| Crystal | Symmetry | System | Theory | Remark | Result |
|---|---|---|---|---|---|
| gaseous PHBr⁺ | - | singlet, cation of: bromohydridophosphorus | ωB97X-D3(BJ) | - | P-H distance 1.424 Å; P-Br distance 2.073 Å; Br-P-H angle 97 degrees |
| clean W(110) | - | surface W atom (bonded to H and 10 W; level with the adsorbate-free surface's top heavy atom; one of 2 alike) beside the adsorbed product of the step SiH4 → SiH3* + H*, surface concentration Γ = 0.88 nm⁻² | r2SCAN ΔSCF on r2SCAN+rVV10 geometries | its lab check passed, but had no case like this; the product may have lower forms | core-level W 4f7/2 binding energy (from the Fermi level, calibrated to one measured line) 31.22 eV; core-level W 4f7/2 binding-energy shift (relative to the substrate's own line) -0.17 eV; initial-state part of the W 4f7/2 shift (relative to the substrate's own line) -0.03 eV; final-state (screening) part of the W 4f7/2 shift (relative to the substrate's own line) -0.14 eV |
| Ir(CO)2* dissociation into Ir(CO)* and CO* on the Al/Ir-terminated IrAl(110) surface | - | - | rev-vdW-DF2 | this method puts whole depositions too far uphill | reaction energy (each species adsorbed separately) 0.03 eV |
| amorphous In-Ga-Zn-O (In:Ga:Zn = 3:1:2) | - | O atom (neighbours Ga at 1.84 Å (which has 4 O), Zn at 1.94 Å (4 O), In at 2.13 Å (6 O)), quenched structure 2, no defects, broadening of 1 eV, energy axis shifted so the ZnO peak matches experiment | r2SCAN with half a core hole | not checked against measurements; a learned potential made the glass | peak cross-section of the O K-edge absorption (1st of 3 peaks) 1.13 Mb; peak cross-section of the O K-edge absorption (2nd of 3 peaks) 1.03 Mb; peak cross-section of the O K-edge absorption (3rd of 3 peaks) 0.81 Mb |
| the gas-phase dissociative ionization e⁻ + Al(nBu)Cl2 → AlCl2⁺ + nBu + 2 e⁻ | - | - | r2SCAN-D4//ωB97X-D3(BJ) | not checked against measurements | thermochemical threshold energy at 0 K 11.08 eV |
| Ti(C2H4)CpCl2 adsorbed on Al-terminated γ-TiAl(110) | - | - | rev-vdW-DF2 | - | longest Ti-Cl bond length within the adsorbate 2.54 Å |
| hydrogenated amorphous silicon carbon nitride (SiCN:H) with 21 at.% H (model composition Si46N32C26H28) | - | one CH4 molecule, at the bottleneck of one cell, ring of 10 Si, 4 C and 6 N atoms, centered 1.18 Å from the nearest atom of the unperturbed glass, shortest contact H–H 1.65 Å | rev-vdW-DF2 on r2SCAN+rVV10 geometries | not checked against measurements; the glass is a bond-switching model; for the intact gas, which may also react with the glass | barrier to permeation (highest point of the easiest path through the glass, relative to the free gas) 3.05 eV; barrier to diffusion (highest point of the easiest path through the glass, relative to the lowest site) 2.75 eV |
| amorphous In-Zn oxide (In:Zn = 1:3) | - | Zn atom (neighbours O at 1.85, 1.90 and 1.91 Å; nearest metal Zn at 3.04 Å; 2.46 Å from the defect) at an O vacancy (charge +2; the missing O was bonded to 2 In and 2 Zn; nearest metals In at 2.2 Å, Zn at 2.5 Å, Zn at 2.5 Å, In at 2.7 Å and In at 3.2 Å) | r²SCAN | such values missed their lab check; a learned potential made the glass | quadrupole coupling C_Q of ⁶⁷Zn 56.7 MHz; field-gradient asymmetry η 0.19 |
| F on O's site in amorphous In-Ga-Zn oxide (In:Ga:Zn = 4:2:3) | - | mean over sites, Fermi level at the conduction band minimum, against ½F2 and ½O2 | HISS | a learned potential made the glass; not checked against measurements | formation energy (charge +1) -0.70 eV |
| single V atom on free-standing pristine h-BN monolayer | - | - | RPBE on r2SCAN+rVV10 geometries | the same calculation in r2SCAN+rVV10 missed its lab check | binding energy (at its deepest site, against the free atom, positive if bound) 0.28 eV; energy relative to the free atom (at the transition state for passing through) 4.33 eV |
| As2Se3 (diarsenic triselenide) | C2/m | Cr_i defect | HSE06 | a lower state may be missing; a charge may not be stable; this method missed its lab check | highest stable charge 3 e |
| V (vanadium metal) | Im-3m | O_i diffusion | PBEsol on rescaled r2SCAN geometries | the same calculation in r2SCAN missed its lab check on diffusivities; run without spin, though r2SCAN would give the crystal moments | migration barrier for diffusion in three dimensions (without zero-point energy) 1.30 eV; migration barrier for diffusion in three dimensions (with zero-point energy from r2SCAN) 1.27 eV |
| bare MgO(100) | - | surface O atom (bonded to H and 5 Mg; donating an H bond to Br; 0.1 Å above the adsorbate-free surface's top heavy atom) beside reacted HBr (split into Br (on Mg) and H (on O)), coverage 0.71 per nm² | HSE06 ΔSCF on r2SCAN+rVV10 geometries | its lab check passed, but had no case like this; other products may be lower | core-level O 1s binding energy (from the vacuum level of the adsorbate-free surface, calibrated to one measured line) 535.84 eV; core-level O 1s binding-energy shift (relative to the substrate's own line) 2.15 eV |
| gas-phase oxidative addition Ru(dmbd)(CO)2 + SiH2Cl2 → RuH(SiHCl2)(dmbd)(CO)2 | - | dmbd: 2,3-dimethylbutadiene | ωB97X-D3(BJ) | the bond is only partly broken in the product | reaction entropy at 298 K and 1 bar -188.2 J/(mol K); zero-point contribution to the reaction enthalpy 5.9 kJ/mol |
| gas-phase reaction ZnHMe → ZnMe + H | - | - | CCSD(T)//PBE0-D3(BJ) | - | bond dissociation enthalpy at 298 K 341.0 kJ/mol |
| amorphous SiO2 with 4.1 OH per nm² | - | reaction O-H* + Hf(MeCp)2Me2 → O-Hf(MeCp)2Me* + CH4 (Hf(MeCp)2Me2 = dimethylbis(methylcyclopentadienyl)hafnium), 1.45 nm² cell, gas at 10 Pa | transition-state theory on rev-vdW-DF2//r2SCAN+rVV10 | not checked against measurements; one patch of a glass that a learned potential made; the slab has a lower form | Arrhenius activation energy of desorption of the gaseous product (250 °C) 0.04 eV; log10 of the rate constant of desorption of the gaseous product in s⁻¹ (250 °C) 12.6 |